DFT results

formula  space group  theory  refractive index at 589 nm at 47° to the c axis  RI at 589 nm (vibration direction 33° from a)  refractive index for 589 nm light polarised parallel to the b-axis
Ca4BiI5  C2/m  r²SCAN+rVV10 shifted to the HSE06 gap  2.32  2.34  2.49